Computed values

Task: estimate the DFT-r2SCAN result for SiGe (P21/m).
Answer: mean electron mass 0.26 m_e

Task: estimate the PBE+D3(BJ) result for RbSrBr2I (P4/mmm).
Answer: mean electron mass 0.37 m_e

Q: What does DFT-PBE give for W3MoS4Se4 (Pm) (uniaxially strained by -0.75% along [010]) (remark: doubtful)?
A: The mean electron mass is 0.61 m_e.

Task: estimate the DFT (LDA) result for Al2SbAs (P-4m2).
Answer: mean electron mass 0.26 m_e